Computed values

Q: What does hybrid DFT (HSE06) give for a (101)-oriented surface of TlTaS3 (space group Pnma) (Tl (out of TlS2) termination above S, Tl, 2 S (out of TlS2) and Ta, from the bulk band edges)?
A: The ionization potential is 4.82 eV.